{"compound": "Mo(CO)6 on GaN(0001), top Ga atoms three-quarters NH2-terminated and one-quarter NH3-terminated", "system": "coverage 0.95 per nm², intact", "method": "r2SCAN+rVV10", "remark": "the slab has an unscreened polarization field", "closest-contact distance between adsorbate O and surface H atoms not bonded to each other [Å]": 2.57}
{"compound": "N2O on hydroxyl-covered rutile SnO2 (110) with μ1-OH and bridging OH densities of 4.7 and 4.7 nm⁻², respectively", "system": "coverage 0.78 per nm², intact", "method": "r2SCAN+rVV10", "closest-contact distance between adsorbate O and surface H atoms not bonded to each other [Å]": 2.36, "largest N-O bond length change, adsorbed minus free molecule [Å]": 0.002, "largest N-N bond length change upon adsorption [Å]": -0.002}